| Compound | Symmetry | Case | Functional | Remark | Result |
|---|---|---|---|---|---|
| amorphous HfO2 with 6.7 OH per nm² | - | reaction O-H* + Hf(NMe2)4 → O-Hf(NMe2)3* + HNMe2 (Hf(NMe2)4 = tetrakis(dimethylamido)hafnium) at a full inhibitor layer of butanethiol (bound by BuSH + OH* → C4H9S* + H2O; 3.3 per nm²), less one molecule per cell,, 1.19 nm² cell | r2SCAN+rVV10 | not checked against measurements; one patch of a glass that a learned potential made; the separated products may be too high | E(separated products) − E(separated reactants) -1.52 eV |
| a-Ta2O5 with an OH site density of 4.7 sites/nm² | - | (benzene)(1,3-cyclohexadiene)ruthenium adsorbed, 1.27 nm² cell | ωB97M-V//r2SCAN+rVV10 | not checked against measurements; one patch of a glass that a learned potential made; the slab has a lower form | molecular ΔE_ads (negative for binding) -1.37 eV |
| an N dangling bond (backed by three Al) with S in place of the N near the interface of Al2O3 on Al0.25Ga0.75N(0001) | - | 1.3 Å into the Al0.25Ga0.75N from interface 2, the N face, (000-1), of Al0.25Ga0.75N against Al2O3 | DFT-HSE06 | one site in one model; shallow levels aren't counted | charge state stable throughout the band gap of Al0.25Ga0.75N 0.00 e |
| 3C-silicon carbide | - | substitutional Zn on the Si site (ZnSi) | DFT-HSE06 | a charge may not be stable | most positive stable charge state 1 e; lower limit of the stable charge states -2 e |
| cubic indium oxide | - | Ti–O complex (Ti_In–O_i), charge 0, spin 1/2, on the In site with 6 O at a mean 2.19 Å, about C1 symmetry, nucleus: In with 6 O at 2.12 to 2.20 Å, 3.76 Å from the atom with the most spin | r2SCAN on HSE06 geometries | this charge is never the stable one; the isotropic part lacks core polarization | isotropic part of the ¹¹⁵In hyperfine interaction -51.7 MHz; anisotropic ¹¹⁵In hyperfine interaction constant b (A∥ = a + 2b) 1.79 MHz |
| gallium zinc oxide (amorphous, 1 Ga per 5 Zn) | - | O atom (bonded to 1 Ga and 3 Zn; 2.85 Å from the defect) at an O vacancy holding two H (charge +2; as one H on metal and a hydroxyl; the missing O was bonded to 2 Ga and 1 Zn; nearest metals Ga at 1.4 Å, Zn at 1.9 Å, Ga at 2.3 Å, Zn at 3.6 Å and Zn at 3.6 Å) | LAK on r2SCAN geometries | such values missed their lab check; a learned potential made the glass; includes a lasting rearrangement of the glass | ¹⁷O quadrupolar coupling constant C_Q 3.51 MHz |
| monoclinic (P21/c) Hf0.5Zr0.5O2 with Al on 3.12% of the cation sites, Ga on 3.12% of the cation sites and compensating vacancies on 1.56% of the O sites | - | stress-free, one quasi-random Hf15Zr15AlGaO63 cell | HSE06 on r2SCAN+rVV10 geometries | not checked against measurements | top of the occupied states relative to that of the polar Pca2_1 phase, anion-aligned 0.07 eV; ΔE_CBM vs polar Pca21 phase (anion alignment) 0.23 eV |
| breaking of the Sn-O bond in a cluster model of SnO2, Sn(OH)3-OSn(OH)3, on reaction with HBr in the aqueous phase | - | 3 further explicit waters, etchant at 1 mol/L, its parts already together, a path on which the metal first binds the new group | r2SCAN-D4/SMD//B3LYP-D4 | this method missed its lab check; includes the metal's uptake of water; the metal may hold too few waters; forms with a further bridge, which can be much lower, were left out | Gibbs free energy of the reactant complex relative to the separated reactants at 25 °C -94.0 kJ/mol; ΔG‡(TS1) vs. separated reactants (Sn–Br formation + H transfer, 25 °C) -73.3 kJ/mol; G_rel of the intermediate after coordination of a new non-water ligand to the metal and before bond cleavage (25 °C, reference: separated reactants) -137.7 kJ/mol; ΔG of TS2 vs. separated reactants (Sn–O cleavage, 25 °C) -89.9 kJ/mol; ΔG of the product complex vs. separated reactants (25 °C) -92.9 kJ/mol |
| orthorhombic hafnium monosilicide | Pnma | substitutional C on the Si site (CSi) | DFT-r2SCAN | - | defect relaxation volume (192-site supercell) -6.8 Å³; d_min(defect–Hf) 2.29 Å; C defect-atom offset from the site center, Δr 0.43 Å; QTAIM charge of the C defect atom -1.75 e |
| reaction Ru(chd)(CO)3* → Ru(CO)3* + chd* on Ru(0001) precovered with 5.0 O per nm² | - | 1.59 nm² cell, chd: 1,3-cyclohexadiene | harmonic transition-state theory on optB88-vdW//rev-vdW-DF2 | the same calculation in rev-vdW-DF2 missed its lab check on clean surfaces' barriers; the path may rise further; any barrier to entering the layer is left out; only an estimate, as no saddle converged; may be too fast, as any rise to the separated fragments isn't counted | log10 γ (reaction probability per gas-phase collision with the surface, no blocking by the layer, 300 °C) -5.5 |
| amorphous mixed oxide of indium, gallium and zinc in the atomic proportions 4:2:3 | - | Ga atom (bonded to 4 O at 1.82 to 1.85 Å), defect-free, quenched sample 1 | HSE06 on r2SCAN geometries | such values missed their lab check; a learned potential made the glass | ⁷¹Ga quadrupolar coupling constant C_Q -7.8 MHz |
| coherent epitaxial Pd film on Zr(0001) | - | - | r2SCAN+rVV10 | this method missed its lab check on wetting; the slab's magnetism may be an artefact; this method wrongly makes the bulk metal magnetic | incremental formation energy per atom of layer 1 vs. unstrained bulk metal (negative values indicate wetting) -0.97 eV; ΔEf (ML 2) per atom vs. unstrained bulk metal 0.72 eV; ΔEf (ML 3) per atom vs. unstrained bulk metal 0.37 eV; formation energy of the first monolayer per unit area, from the bulk metal and the bare substrate -1.72 J/m^2 |
| bare Cu(111) slab | - | one impact of a neutral 25 eV Ar atom, incident along the normal, on a line that passes 1.39 Å from Cu at the top and 1.43 Å from Cu at the top, slab at 0 K, at the moment of the greatest force on the projectile | r2SCAN molecular dynamics | one trajectory, not a mean | F_net on the projectile 24.1 eV/Å; internuclear distance between the projectile and the closest Cu atom 1.66 Å; projectile depth below the topmost host atom (negative if above) -0.76 Å; projectile KE 9.96 eV |
| gas-phase dissociative ionization e⁻ + MoO2Cl(OMe) → MoO2(OMe) + Cl⁺ + 2 e⁻ | - | - | PBE0-D3(BJ)//ωB97X-D3(BJ) | not checked against measurements | Eth (thermochemical, 0 K) 17.27 eV |
| clean (110) surface of tungsten | - | Cl atom (bonded to 3 W of the surface) of reacted MoO2Cl2 (split into ClMoO2 (on W) and Cl (on W)), coverage 0.88 per nm² | PBEsol ΔSCF on r2SCAN+rVV10 geometries | its lab check passed, but had no case like this; other products may be lower | binding energy of the Cl 2p3/2 photoemission line (zero at the Fermi level, calibrated using one measured line) 199.61 eV |
| dimerized Si(100) (2×1) fully covered by OH/H pairs, one per dimer, with the OH groups in line along one side of the row | - | C atom (bonded to H, O and 2 C) of intact adsorbed AlMe2(OiPr), coverage 0.85 per nm² | r2SCAN+rVV10 | - | r(C-H) 1.10 Å; r(C-O) 1.42 Å; r(C-C) 1.52 Å; height h above the top non-H atom of the adsorbate-free slab 1.8 Å |